Computed values

zinc-blende InP in F-43m, Rh on In's site, net spin 1 μB at charge +1 and 2 μB at charge 0 by DD-r2SCAN (remark: the spin is unsure; such barriers missed their lab check, and real ones can be far lower) → Marcus barrier height for electron trapping at the defect with charge +1 0.83 eV, Marcus-theory energy barrier to hole capture, initial charge 0 0.22 eV
monoclinic ZrO$_{2}$ in P2$_{1}$/c, #14, Zr-site Tc, overall spin moment 2 μB when the defect charge is +1, 3 μB when it is 0 by HISS (remark: such barriers missed their lab check, and real ones can be far lower) → Marcus barrier height for electron trapping at the defect with charge +1 0.95 eV
zinc blende SiC, Si-site Zn, overall spin moment 3 μB when the defect charge is +1, 2 μB when it is 0 by DD-r2SCAN (remark: such barriers missed their lab check, and real ones can be far lower) → Marcus barrier height for electron trapping at the defect with charge +1 2.45 eV, Marcus-theory energy barrier to hole capture, initial charge 0 0.02 eV
MgO in Fm-3m, Re on Mg's site, net spin 3 μB at charge +2 and 2 μB at charge +1 by r2SCAN (remark: such barriers missed their lab check, and real ones can be far lower) → Marcus barrier height for electron trapping at the defect with charge +2 0.54 eV, classical hole-capture energy barrier from the crossing of the configuration-coordinate curves, initial charge +1 0.68 eV, Marcus-theory energy barrier to hole capture, initial charge +1 0.65 eV
corundum (Al$_{2}$O$_{3}$), complex formed by Al-site Zn and the H interstitial, N↑ − N↓ equivalent to 0 μB at q = 0 and 1 μB at q = -1, higher-lying local minimum at q = 0 by HISS (remark: one charge is never the lowest (negative U); other motions may carry the capture; one vibration describes it poorly; from an extrapolated curve; such barriers missed their lab check, and real ones can be far lower) → Marcus-theory energy barrier to hole capture, initial charge -1 0.42 eV
diamond cubic Si in Fd-3m, In on Si's site next to Pt on Si's site, net spin 1 μB at charge 0 and 0 μB at charge -1 by HISS (remark: other motions may carry the capture; such barriers missed their lab check, and real ones can be far lower) → Marcus-theory energy barrier to hole capture, initial charge -1 0.57 eV
BN in F-43m, #216, native B interstitial, N↑ − N↓ equivalent to 0 μB at q = +1 and 1 μB at q = 0, higher-lying local minimum at q = 0 by r2SCAN (remark: other motions may carry the capture; such barriers missed their lab check, and real ones can be far lower) → Marcus barrier height for electron trapping at the defect with charge +1 0.10 eV
wurtzite AlN in P6$_{3}$mc, #186, complex formed by Al-site Ga and the N vacancy, overall spin moment 0 μB when the defect charge is +1, 1 μB when it is 0 by r2SCAN (remark: such barriers missed their lab check, and real ones can be far lower) → Marcus barrier height for electron trapping at the defect with charge +1 0.13 eV, Marcus-theory energy barrier to hole capture, initial charge 0 1.98 eV
bixbyite In$_{2}$O$_{3}$ in Ia-3, #206, In-site Ir, In sublattice position coordinated by 6 O atoms, mean separation 2.18 Å, total spin magnetization 2 μB (charge state +2), 1 μB (charge state +1) by r2SCAN (remark: the host also self-traps holes; such barriers missed their lab check, and real ones can be far lower) → Marcus-theory energy barrier to hole capture, initial charge +1 0.00 eV
alpha-GaN, complex formed by Ga-site Li and the F interstitial, overall spin moment 0 μB when the defect charge is +1, 1 μB when it is 0 by r2SCAN (remark: the same atoms are lower as another defect; the spin is unsure; may be a broken-symmetry spin state; the carrier's state changes on the way, so the curve is extrapolated; the carrier changes its orbital on the way; one charge would lose its carrier to a band; from an extrapolated curve; such barriers missed their lab check, and real ones can be far lower) → Marcus barrier height for electron trapping at the defect with charge +1 2.14 eV
ZrHfO$_{4}$ in Pc, #7, complex formed by Hf-site W and the H interstitial, N↑ − N↓ equivalent to 1 μB at q = +2 and 2 μB at q = +1, higher-lying local minimum at q = +2 by HSE06 (remark: the pair isn't bound at some charges; the host also self-traps holes; such barriers missed their lab check, and real ones can be far lower) → Marcus-theory energy barrier to hole capture, initial charge +1 1.34 eV
beta-Ga$_{2}$O$_{3}$ in C2/m, #12, complex formed by the Ga vacancy and the H interstitial, Ga sublattice position coordinated by 4 O atoms, mean separation 1.84 Å, total spin magnetization 2 μB (charge state +2), 1 μB (charge state +1) by DD-r2SCAN (remark: the same atoms are lower as another defect; the carrier changes its orbital on the way; one vibration describes it poorly; the host also self-traps holes; such barriers missed their lab check, and real ones can be far lower) → Marcus-theory energy barrier to hole capture, initial charge +1 0.02 eV
α-quartz SiO$_{2}$, complex formed by Si-site Sn and the H interstitial, overall spin moment 0 μB when the defect charge is +1, 1 μB when it is 0 by DD-r2SCAN (remark: other motions may carry the capture; one vibration describes it poorly; such barriers missed their lab check, and real ones can be far lower) → Marcus barrier height for electron trapping at the defect with charge +1 0.58 eV
anatase TiO$_{2}$, Ti-site Mn, overall spin moment 3 μB when the defect charge is 0, 4 μB when it is -1 by r2SCAN (remark: from an extrapolated curve; such barriers missed their lab check, and real ones can be far lower) → Marcus barrier height for electron trapping at the defect with charge 0 0.06 eV
zinc blende CdTe in F-43m, #216, Cd-site Ru, overall spin moment 0 μB when the defect charge is +2, 1 μB when it is +1 by HISS (remark: such barriers missed their lab check, and real ones can be far lower) → Marcus barrier height for electron trapping at the defect with charge +2 1.38 eV, classical hole-capture energy barrier from the crossing of the configuration-coordinate curves, initial charge +1 0.04 eV, Marcus-theory energy barrier to hole capture, initial charge +1 0.04 eV
sinoite (Si$_{2}$N$_{2}$O), N-on-O antisite defect, overall spin moment 1 μB when the defect charge is 0, 0 μB when it is -1 by HISS (remark: such barriers missed their lab check, and real ones can be far lower) → Marcus-theory energy barrier to hole capture, initial charge -1 0.49 eV